{"compound": "surface reaction HCOOH* → COOH* + H* on the (111) face of iridium at an initial methylcyclopentadienyl (MeCp) coverage of 1.9 nm⁻²", "system": "1.61 nm² of surface per periodic cell", "method": "r²SCAN+rVV10//rev-vdW-DF2", "remark": "the same calculation in rev-vdW-DF2 missed its lab check on clean surfaces' barriers; the clean surface's cell may differ in width", "TS energy shift, covered minus clean surface, gas-referenced [eV]": -0.19}
{"compound": "reaction SiH3N(CH3)2* → N(CH3)2* + SiH3* on Co/Si-terminated CoSi(100) precovered with 8.5 Cl per nm²", "system": "1.17 nm² of surface per periodic cell", "method": "rev-vdW-DF2", "remark": "this method missed its lab check on clean surfaces' barriers; the surface itself rearranges; the layer rearranges into a higher form than its reference, and a lower one may exist; a lower path, on which other bonds change too, may exist; only an estimate, as no saddle converged; it binds differently on the clean surface", "TS energy shift, covered minus clean surface, gas-referenced [eV]": 4.13}
{"compound": "zinc-assisted abstraction RhCl3* + Zn* → RhCl2* + ZnCl* on Rh(111) precovered with 15.9 Zn per nm²", "system": "1.01 nm² of surface per periodic cell", "method": "optB88-vdW//rev-vdW-DF2", "remark": "the same calculation in rev-vdW-DF2 missed its lab check on clean surfaces' barriers; only an estimate, as no saddle converged; a reactant or product has no intact minimum; it binds differently on the clean surface", "TS energy shift, covered minus clean surface, gas-referenced [eV]": 4.23}
{"compound": "the reaction HCOOH* → HCOO* + H* on Mo(321) precovered with 5.4 I per nm²", "system": "1.11 nm² cell", "method": "RPBE//rev-vdW-DF2", "TS energy shift, covered minus clean surface, gas-referenced [eV]": 0.84}
{"compound": "the reaction SiH2I2* → SiHI2* + H* on Si-terminated tetragonal MoSi2(112) precovered with 4.0 PF3 per nm²", "system": "1.24 nm² cell", "method": "r²SCAN+rVV10//rev-vdW-DF2", "remark": "the same calculation in rev-vdW-DF2 missed its lab check on clean surfaces' barriers; the layer has a lower arrangement that the search missed; the surface itself rearranges; the layer rearranges into a lower form than its reference; the search may have missed a lower arrangement of the layer; the clean surface was searched harder than the layer; only an estimate, as no saddle converged", "TS energy shift, covered minus clean surface, gas-referenced [eV]": 0.80}
{"compound": "the reaction Ru(C6H6)(chd)* → Ru(C6H6)* + chd* on Ru(10-15) precovered with 5.9 NH per nm²", "system": "1.69 nm² cell, chd: 1,3-cyclohexadiene", "method": "RPBE//rev-vdW-DF2", "remark": "the barrier may be far too high, as the path may not begin at the reactant's lowest pose; the layer rearranges into a higher form than its reference, and a lower one may exist; the search may have missed a lower arrangement of the layer; DFT didn't follow the whole path; it binds differently on the clean surface", "TS energy shift, covered minus clean surface, gas-referenced [eV]": 2.64}
{"compound": "reaction Al(CH3)3* → Al(CH3)2* + CH3* on Al-terminated RuAl(100) precovered with 1.2 (EtCp) per nm²", "system": "1.61 nm² of surface per periodic cell", "method": "optB88-vdW//rev-vdW-DF2", "remark": "the same calculation in rev-vdW-DF2 missed its lab check on clean surfaces' barriers; the barrier may be too high, as the path starts above the reactants' lowest state; the saddle has no imaginary mode on a rigid slab; the layer rearranges into a higher form than its reference, and a lower one may exist; the search may have missed a lower arrangement of the layer; the clean surface's cell may differ in width", "TS energy shift, covered minus clean surface, gas-referenced [eV]": -0.46}
{"compound": "reaction Cu(hfac)(vtms)* → Cu(CF3C(O)CC(CF3)O)(vtms)* + H* on Al-terminated θ-CuAl2(001) precovered with 15.9 Al per nm²", "system": "1.83 nm² cell, hfac: hexafluoroacetylacetonate, vtms: vinyltrimethylsilane, SiC5H12", "method": "r²SCAN+rVV10//rev-vdW-DF2", "remark": "the same calculation in rev-vdW-DF2 missed its lab check on clean surfaces' barriers; the barrier may be far too high, as the path may not begin at the reactant's lowest pose; the clean surface was searched harder than the layer", "TS energy shift, covered minus clean surface, gas-referenced [eV]": 1.28}